First-principles data

Within PBE+D3(BJ), ordered Al2S1.5Se1.5 [No. 10] (remark: doubtful) is found to have a hole conductivity effective mass (directional harmonic mean) of 0.462 m_0.
BaPd2P2 [No. 123] (under 0.5 GPa pressure) was studied in DFT (PBE), where its (V − V_0)/V_0 equals -0.801 %.
Bi2RuFeO6 [No. 146] ((0001) biaxial strain, ε = +1%) was studied in DFT (PBEsol), where its strain perpendicular to the (0001) plane equals -1.735 %.
Within DFT (PBEsol), SrPbRu2O6 [No. 121] is found to have a density of states within about 0.2 eV of the Fermi energy of 0.548 states/eV per atom, a spin polarisation near the Fermi level of -23.43 % and a largest local spin magnetic moment μ_spin of 0.817 Bohr magnetons.
Li4Fe3CoSe8 [R-3m] was studied in DFT (PBEsol), where its cell volume per atom equals 16.4 A^3/atom.
LiPdSn2 [Fm-3m] was studied in DFT (PBEsol), where its cell volume per atom equals 18.6 A^3/atom.
Within MACE-MPA-0+D3(BJ) (machine-learned potential), monoclinic selenium [No. 14] (biaxially strained by -1.5% in the (001) plane, cell otherwise fixed) is found to have an energy relative to the unstrained structure of 1.296 meV per atom and an average of the two in-plane principal stresses (tension taken as positive) of -0.464 GPa.
Within DFT (PBE), Ba2ScNbO6 [No. 123] is found to have a heat of formation of -3.07 eV/atom.
Mo2VN3 [No. 174] was studied in optB88-vdW, where its calculated band gap equals 0.00 eV.
A two-dimensional structure of HfSTe was studied in DFT (PBE) (remark: doubtful), where its valence band maximum below the vacuum level equals 4.71 eV.
CuIn3As2Se2 [No. 115] ([110] axis strained uniaxially by -3%) was studied in DFT (PBEsol), where its length of lattice vector a equals 4.188 Å, its c equals 11.84 Å, its density ρ equals 5.728 g/cm3, its average nearest-neighbor distance ⟨d_NN⟩ equals 2.537 Å, its shortest Se–neighbor distance in the first coordination shell equals 2.412 Å and its maximum first-shell bond length around selenium equals 2.633 Å.
Within DFT (PBEsol), Ba3Zr2O7 [I4/mmm] (+4.5% shear strain between [110] and [001]) (remark: doubtful) is found to have a hole conductivity effective mass (directional harmonic mean) of 1.348 m_0.
NaLiFe2P2 [P4mm] was studied in MACE-MPA-0 (machine-learned potential), where its heat of formation equals -0.57 eV/atom.
Within DFT (PBEsol), MgZn2O3 [No. 44] is found to have a cell volume per atom of 11.9 A^3/atom.
LiNbO3-type zinc metagermanate was studied in DFT (PBEsol), where its density ρ equals 6.447 g/cm3, its average nearest-neighbor distance ⟨d_NN⟩ equals 1.900 Å, its length of lattice vector a equals 5.035 Å, its c equals 13.09 Å and its mean distance d_avg of the 6 nearest atoms from the Ge site equals 1.921 Å.
Within PET-MAD-S 1.6 (machine-learned potential), ordered Hf0.25Ti0.75O2 [No. 12] ((100) biaxial strain, ε = +2%) is found to have a cell volume per atom of 11.1 A^3/atom.